* MoC (molybdenum monocarbide) [P-6m2, No. 187], (0001) face, WC structure type, stepped 16.9 Å slab, surface cell 5.82 Å × 5.82 Å, γ = 60°, on one slab face, the topmost C site: r2SCAN meta-GGA q_Bader -0.88 e, shortest C-C interatomic distance 1.367 Å
* SiBrI2 surface species on tetragonal MoSi2(110) with Mo and Si in the outermost layer: rev-vdW-DF2 (remark: some starts fell apart, so it may be short-lived) sum of net atomic Bader charges over the adsorbate -0.49 e, ΔΦ_ads at an area of 1.25 nm² per adsorbate 0.40 eV, upper end of the adsorbate's harmonic vibrational spectrum 414 1/cm